Calculated properties

Ru5AuGa6(001) surface (Immm, orthorhombic), 19.1 Å film / DFT (r2SCAN) / avg. NN distance rNN 2.563 angstrom / film thickness (nucleus to nucleus) 17.39 angstrom / min. internuclear distance 2.497 angstrom
Li2NbO3 (C2/m), (010) surface, 8.8 Å film / r2SCAN+D3(BJ)-ATM / conduction band minimum below the vacuum level 2.80 eV
FeAsO4 (iron(III) arsenate) (Pmn21, orthorhombic), (100)-oriented surface, 5.8 Å film / DFT-PBEsol (remark: not the ground state) / net spin moment 0.83 Bohr magnetons per atom
HfTiNi2Ge4 (P4mm), neutral Ni-on-Hf antisite, 32-atom cell / PBEsol+DMFT / largest persistent d-electron local moment in the paramagnet 0.130 μ_B / largest instantaneous d-shell moment m_inst 1.627 μ_B
Au2Al(001) surface (Pnma, orthorhombic), 8.9 Å film / hybrid DFT (HSE06) (remark: doubtful: it includes the strain energy of another functional's geometry) / surface formation energy 1.19 J/m2
InSbTe3 (Pnma, orthorhombic), 2D sheet, 4 layers / DFT (LDA) / ionization potential 5.12 eV
YCo2Si2 (I4/mmm, tetragonal) / TM / density of states within about 0.4 eV of the Fermi energy 0.575 states/eV per atom
CrTiCN (P-1, triclinic) / PBEsol+DMFT / largest persistent d-electron local moment in the paramagnet 1.822 μ_B / largest instantaneous d-shell moment m_inst 2.463 μ_B